PBE0-D3(BJ) gives the gas-phase reaction NiI2 → NiI + I a Ni-I bond length to the leaving ligand in the reactant of 2.380 angstrom, a total Wiberg-Mayer bond order to the leaving ligand of 0.82, a relaxed bond stiffness (inverse compliance) of the bond being cleaved of 181 N/m, a net Bader charge on the leaving group in the reactant of -0.38 e and an unrelaxed electronic dissociation energy of 276 kJ/mol.